Simulation summary

According to r²SCAN, interstitial Na (Na_{i}) diffusion in WSi2 (tungsten disilicide) (I4/mmm) has a magnetic moment of Na (at the transition state) of 0.0 μB, a relaxation volume (at the transition state) of 29.0 Å³, a shortest Na-Si distance (at the transition state) of 2.29 Å and a shortest Na-W distance (at the transition state) of 2.49 Å.

At the r²SCAN level, Na diffusion by exchange with a vacancy in CuAl2 (copper dialuminide) (I4/mcm) (on the Al sublattice, in a pair with one Al vacancy) shows a magnetic moment of Na (in the lowest state) of 0.0 μB, a relaxation volume (in the lowest state) of -0.2 Å³, a shortest Na-Al distance (in the lowest state) of 2.88 Å and a shortest Na-Cu distance (in the lowest state) of 3.21 Å.